Simulation summary

| formula | symmetry | method | remark | net magnetization [Bohr magnetons per atom] |
|---|---|---|---|---|
| RaMgCrF7 | P2_1/c | r2SCAN+U | the magnetic order is undecided | 0.30 |
| BaZnAsH | P4/nmm | r2SCAN+rVV10 | - | 0.00 |
| Ti3Bi2 | R-3m | r2SCAN meta-GGA | - | 0.00 |
| AcH2 | Fm-3m | r2SCAN meta-GGA | - | 0.00 |
| Li2Si2O5 | Ccc2 | r2SCAN meta-GGA | - | 0.00 |
| Li6Au2Zn | R-3m | r2SCAN meta-GGA | - | 0.00 |
| Zr6CdTl | Fm-3m | r2SCAN meta-GGA | - | 0.00 |
| Th5As4Se | Immm | r2SCAN meta-GGA | - | 0.00 |
| BaMg10Ag2 | Fmmm | r2SCAN meta-GGA | - | 0.00 |
| Zr3Tc2In | P4/mmm | r2SCAN meta-GGA | - | 0.00 |
| Y3AlO6 | R-3 | HSE06 hybrid DFT | - | 0.00 |
| PbIr2O6 | P-31m | r2SCAN meta-GGA | - | 0.22 |
| Mg3Ag7Ga2 | I4/mmm | r2SCAN meta-GGA | - | 0.00 |
| CaZnSn | P6_3mc | r2SCAN meta-GGA | - | 0.00 |
| Sm2Cu2Cd | P4/mbm | r2SCAN meta-GGA | 4f moments left out | 0.00 |
| Sb3O3Se | R-3 | r2SCAN meta-GGA | - | 0.00 |
| Ag2ZnSiTeSe3 | Cm | r2SCAN meta-GGA | - | 0.00 |
| Ge5Te6 | Pm | HSE06+D3 | - | 0.00 |
| Y4AgIn3 | Im-3m | r2SCAN meta-GGA | - | 0.00 |
| cubic BaZrO3 | Pm-3m | B3LYP | - | 0.00 |
| CaLaMgTaO6 | P21 | r2SCAN meta-GGA | - | 0.00 |
| Ta2V3Mn | R-3m | r2SCAN+rVV10 | - | 0.00 |
| Hf3GeC | Cmcm | r2SCAN meta-GGA | - | 0.00 |
| Ba3Pd2Au3 | P-62m | r2SCAN meta-GGA | - | 0.00 |